[r2SCAN+rVV10] amorphous ZnSnO3, reaction Zn-O + NH3 → Zn-NH2 + H-O of one molecule with one Zn-O bond, at one 1.96 Å bond picked for a low product, with the attacked Zn bonded to 4 O, and the leaving O to 3 Zn and 1 Sn at angles of 98°, 109° and 148° to the bond (remark: a learned potential made the glass; other bonds change too; the attacked bond doesn't fully break; includes a lasting rearrangement of the glass): zero-point energy (ZPE) contribution to the transition state energy, referenced to the isolated molecule and the empty glass = 0.04 eV, zero-point energy correction to the reaction energy (relative to the free gas and the empty glass) = 0.14 eV